First-principles data

When Sc₃RhIn₃Si₂ (P6̄2m, no. 189) is calculated with DFT-r2SCAN, the CIELAB lightness is 75, the a* coordinate in CIELAB color space is 2, the b* coordinate in CIELAB colour space is -5 and the CIELAB chroma C* is 5.
When C16H12Cu2HgI4N2S (C2/c) is calculated with DFT-HSE06, the calculated minimum vertical gap between the valence and conduction bands is 2.45 eV, the calculated energy gap including spin-orbit interaction is 2.36 eV and the calculated minimum vertical band gap in the presence of SOC is 2.36 eV.
When AgGaGeS₄ (P1, no. 1) is calculated with DFT-r2SCAN, the bulk elastic modulus is 34 GPa.
We ran DFT-r2SCAN on Sr₂MgIn₄Al₃ (P4̄m2, no. 115) and found that its Sr 4d PDOS at EF (states/eV/Sr atom) is 0.20, its In 5s PDOS at EF (states/eV/In atom) is 0.050, its In 5p PDOS at EF (states/eV/In atom) is 0.24 and its Al 3p PDOS at EF (states/eV/Al atom) is 0.14.
We ran DFT-r2SCAN on ScIn (P4/mmm) and found that its heat of formation is -0.56 eV atom⁻¹.
We ran DFT-r2SCAN on Sr₂PdZn₂P₃ (P6₃/mmc, no. 194) and found that its abs(CQ) for Zn is 2.07 MHz and its highest Zn NQR frequency is 0.622 MHz.
We ran DFT-r2SCAN on Nb₃VRu₄ (P4/mmm, no. 123) and found that its ε″ (interband, 3 eV) is 30 and its ε″ (interband, 5 eV) is 15.
When NpPS (Cm, no. 8) is calculated with DFT-r2SCAN, the bare plasma frequency ωpl is 1.27 eV, the rms electron group velocity at EF is 2.66 ×10⁵ m/s, the bulk resistivity × electron mean free path is 91.6 ×10⁻¹⁶ Ω m², the smallest intraband plasma frequency is 0.29 eV, the max. plasma freq. is 1.64 eV and the product of bulk resistivity and mean free path (ρ0λ) along the optimal axis is 59.5 ×10⁻¹⁶ Ω m².
When TaNiRhZn (F4̄3m, no. 216) is calculated with DFT-r2SCAN, the nearest-neighbour Ni–Zn distance is 2.62 angstrom, the nearest-neighbour Ta–Ni distance is 2.62 angstrom and the nearest-neighbour Ta–Rh distance is 2.62 angstrom.
When Zr₂NiPt₉ (P4/mmm, no. 123) is calculated with DFT-r2SCAN, the DOS at the Fermi level (SOC included) is 0.66 per eV per atom and the E_coh with spin-orbit coupling is 5.92 eV atom⁻¹.
When Hf₃Ti₂In (Cmmm, no. 65) is calculated with DFT-r2SCAN, the volume per atom is 20.6 Å³ per atom.
When Ta₄GeC₂ (Cmcm, no. 63) is calculated with DFT-r2SCAN, the elastic stiffness C11 is 396 GPa, the elastic stiffness C12 is 183 GPa, the elastic stiffness C13 is 191 GPa, the elastic stiffness C22 is 327 GPa, the elastic stiffness C23 is 235 GPa and the elastic stiffness C33 is 371 GPa.